First-principles data

monoclinic SnCdSbP [Cc], (110) facet by r2SCAN+rVV10 (remark: may be polar) => surface energy 0.65 J/m2
Ba8P5H [I-4], (112) surface by r2SCAN+rVV10 (remark: may be polar) => surface energy 0.64 J/m2
rhombohedral HfSrP2 [R-3m], (10-14) facet by r²SCAN => work function 3.74 eV
Tl2HgSiTe4 [I-42m] by r²SCAN => electronic permittivity by r2SCAN 12.09
tetragonal Ta5Ba2O9 [P4/mmm] by r²SCAN => density 10.35 g/cm³, energy above competing phases 15 meV/atom, cohesive energy 7.14 eV/atom, states at Fermi level 0.13 per eV per atom
tetragonal GaLa8Sb5 [I-4] by r2SCAN+rVV10 => formation energy -1.21 eV/atom
cubic AlLiK2F6 [Fm-3m], (111) facet by r²SCAN => surface energy 0.48 J/m2
hexagonal CuCo3LaC [P6/mmm] by r²SCAN => density 8.57 g/cm³, energy above competing phases 125 meV/atom, cohesive energy 4.96 eV/atom, states at Fermi level 0.31 per eV per atom
tetragonal MoHfN [P4/nmm], (001) facet by r²SCAN => work function 2.95 eV
Ti2Mn4Al3 [P-3m1], no spin by r²SCAN => density 5.70 g/cm³, cohesive energy 3.79 eV/atom, states at Fermi level 1.534 per eV per atom
SrZrTeO6 [P312] by an optimally tuned hybrid (PBE-based) => tuned share of exact exchange at short range 26.4 %, spread of the Wannier function that it's tuned on 1.54 Å²
tetragonal Ni2ZnO4 [I41/a], (001) facet by r²SCAN => surface energy 1.31 J/m2
hexagonal IrOs3Sc2 [P63/mmc] by r²SCAN => net magnetic moment 0.00 μB/atom
orthorhombic Ta6BaO16 [Amm2] by the RPA on the volume (on r2SCAN's orbitals) => volume by the RPA 13.04 Å³ per atom
Pt4Si [P4/nmm], (112) surface by r²SCAN => surface energy 1.72 J/m2
tetragonal GaKTe2 [I-42d] by r2SCAN+rVV10 => net magnetic moment 0.00 μB/atom
monoclinic Nb2Se2S [P21/m] by r²SCAN => computed band gap 0.00 eV
orthorhombic PdLi2Cl4 [Cmce] by r²SCAN => formation energy -1.46 eV/atom
hexagonal Rh3YB2 [P6/mmm], without spin polarization by r²SCAN => formation energy -0.77 eV/atom
zeta-Fe2N-type ditungsten carbide, compare: mixture by LDA against the same mixture relaxed again => energy in LDA above the mixture of its competing phases 65 meV per atom
orthorhombic Th5Si6 [Cmmm] by r²SCAN => net magnetic moment 0.00 μB/atom
tetragonal Ca5Si3 [I4/mcm], (103) facet by r²SCAN => surface energy 0.92 J/m2
Ra3La(CN2)2F5 [Cm] by HSE06 => formation energy -2.35 eV/atom
La2Ge2Si [C2/m] by r²SCAN => volume 24.7 Å³/atom